## C15 Ni2Hf (Fd-3m, no. 227)
MACE-MPA-0 (machine-learned potential) results
remark: without LO-TO splitting
ω_max(Γ): 307 cm^-1

## Fe2OS (P-6m2, no. 187), at p = 10 GPa
DFT (PBEsol) results
average volume per atom: 10 Å³ per atom

## TiPtSe2Te2 (Pm)
PBE+D3(BJ) results
remark: doubtful
average DOS within approximately ±0.2 eV of the Fermi level: 0.206 states/eV per atom

## HfZrO4 (HZO) (Cmmm, no. 65)
LAK results
remark: doubtful: it includes the strain energy of another functional's geometry
total energy with respect to the R-3m structure: -58.24 meV atom⁻¹

## CSiO4 (F-43m, no. 216)
DFT (PBE) results
lowest optical phonon frequency at Γ (imaginary shown as negative): -214.0 cm^-1
ε∞ (isotropic average): 2.326
n∞ (orientational average): 1.525
refractive index difference ne − no: 0.000

## Cd5HgTe6 (P3m1)
DFT (PBE) results
remark: doubtful: it includes the strain energy of another functional's geometry
heat of formation: -0.4 eV per atom

## LaYO3 (lanthanum yttrium oxide) (Cm, no. 8)
DFT-LDA results
remark: doubtful: it includes the strain energy of another functional's geometry
heat of formation: -3.7 eV per atom

## In2Ga2P3Sb (Cm)
DFT-LDA results
average volume per atom: 24 Å³ per atom